| Formula | Case | Method | Remark | k_stretch(O–Si) for the 2 nearest Si neighbouring O or its starting site [eV/Å²] | O–Si bond-stretching force constant (3rd to 4th closest Si atoms among the neighbours of O and of its original site) [eV/Å²] |
|---|---|---|---|---|---|
| diamond cubic elemental silicon | substitutional O dopant (O_Si), charge -1, 1 unpaired electron, O relaxed off the site, like an interstitial beside a vacancy | DFT-PBEsol | from a small supercell, whose images affect the defect strongly; rough, as an atom is too loosely held to be harmonic; sensitive to a small gap between the defect's levels | 16.1 | 0.6 |